Simulation summary

An Y-on-Ca substitution in brownmillerite-type dicalcium aluminate (1 out of 8) was studied in HSE06, where its energy of substitution equals 0.65 eV. ZrNb2WN4 (P3m1) was studied in GGA-PBEsol, where its electronic density of states near the Fermi level (within about 0.2 eV) equals 0.402 states/eV per atom, its modulus of rigidity (Hill average) equals 172.9 GPa, its isotropic Young's modulus in the Voigt–Reuss–Hill (VRH) scheme equals 441.1 GPa, its C11 equals 571.7 GPa, its C12 equals 223.1 GPa and its C13 equals 200.0 GPa. A neutral As-on-In antisite in InAl3AsSb3 (Amm2) (32-atom cell, from the pure elements) was studied in HSE06 (remark: doubtful: it includes the strain energy of another functional's geometry), where its E_form equals 1.86 eV. Within mBEEF, CaPtZnAl2 (I4mm) (remark: doubtful: it includes the strain energy of another functional's geometry) is found to have a formation energy from the elements of -0.73 eV atom⁻¹. Ca2PbBr6 (C2/m) was studied in r2SCAN+D3(BJ) (remark: doubtful), where its hole effective mass mh* harmonically averaged over directions equals 1.505 m_0. Within r2SCAN+rVV10, a Cd-on-Al substitution in Pd3Ag2Al (C2/m) (1 out of 6) is found to have an electronic density of states near the Fermi level (within about 0.4 eV) of 0.248 states/eV per atom. The (11-20) surface of Be2HgZnTe4 (P3m1) (6.3 Å film) was studied in HISS, where its ionization potential (IP) equals 6.13 eV. W substituting for Nb in NbMoRu6 (P4/mmm) (1 in 4) was studied in MS-B86bl (remark: doubtful: it includes the strain energy of another functional's geometry), where its energy of substitution equals 0.46 eV. The (11-20) surface of CoPd (P-6m2) (slab thickness = 6.6 Å) was studied in GGA-PBEsol, where its electronic density of states near the Fermi level (within about 0.2 eV) equals 1.168 states/eV per atom, its spin polarization P close to the Fermi level equals -72.14 % and its largest local spin magnetic moment μ_spin equals 2.084 μ_B. Within r²SCAN, the (0001) surface of α-hafnium (slab thickness = 12.5 Å) is found to have an electronic density of states near the Fermi level (within about 0.2 eV) of 1.096 states/eV per atom. Within mBEEF, YSc3O6 (Pmn21) is found to have a calculated energy gap of 3.21 eV. CuHg2BSe2S2 (P1) was studied in r²SCAN, where its mixing enthalpy with respect to I-4 CuHg2BS4 and I-4 CuHg2BSe4 equals -0.038 meV/atom. Neutral Fe at an interstitial site in NaCl-type indium arsenide (supercell size: 32 atoms, chemical potential limit: In-rich) was studied in OFR2 (remark: doubtful: it includes the strain energy of another functional's geometry), where its E_form equals -0.62 eV. Within r2SCAN+SOC, an Au-on-Pt substitution in PtCu6 (R-3m) (1 out of 4) is found to have an electronic density of states near the Fermi level (within about 0.4 eV) of 0.297 states/eV per atom. Within BEEF-vdW, the (10-10) surface of Sc2GeSe (R-3m) (slab thickness = 6.6 Å) (remark: doubtful: it includes the strain energy of another functional's geometry) is found to have a specific surface energy of 1.43 J m⁻². Within GGA-PBEsol, a W-on-Fe substitution in L12 FePd3 (1 out of 8) is found to have an energy of substitution of 0.00 eV. Within GGA-PBEsol, a neutral vacancy on the Sc sublattice (site 2 of 3) in Sc5IrPt4 (P4/mmm) (40-atom supercell) is found to have an electronic density of states near the Fermi level (within about 0.4 eV) of 0.586 states/eV per atom. A neutral vacancy on the Ce sublattice in rock-salt cerium monoxide (32-atom supercell) was studied in r²SCAN, where its electronic density of states near the Fermi level (within about 0.4 eV) equals 1.758 states/eV per atom. A neutral vacancy on the In sublattice (site 7 of 7) in In7P2Sb5 (Cm) (42-atom supercell, elemental reference states) was studied in PET-OMat-S (machine-learned potential), where its E_form equals 2.40 eV. A neutral vacancy on the Hf sublattice in CaHfCu4Al2 (P-6m2) (32-atom supercell) was studied in r²SCAN, where its mean radial displacement of the defect's first coordination shell (positive outward) equals -0.094 Å and its displacement d_max of the most displaced host atom equals 0.692 Å. Within r²SCAN, a Cd-on-Al substitution in TiFe2Al (P4/mmm) (with 12.5% cadmium) (remark: doubtful: the cell isn't fully relaxed) is found to have an electronic density of states near the Fermi level (within about 0.4 eV) of 0.753 states/eV per atom, a spin polarization P close to the Fermi level of -33.17 %, a net spin magnetization integrated over the cell of 20.11 μ_B and a largest local spin magnetic moment μ_spin of 2.087 μ_B. A Cu-on-Ag substitution in Ca4AuAg2 (R-3m) (1 out of 8) was studied in GGA-PBEsol, where its electronic density of states near the Fermi level (within about 0.4 eV) equals 0.678 states/eV per atom. Within GGA-PBEsol, the (010) surface of BaSr5O6 (C2/m) (slab thickness = 16.5 Å) is found to have an ionization potential (IP) of 3.13 eV. The (110) surface of Sc3CP (Cmcm) (slab thickness = 13.3 Å) was studied in optPBE-vdW, where its electronic density of states near the Fermi level (within about 0.2 eV) equals 0.910 states/eV per atom.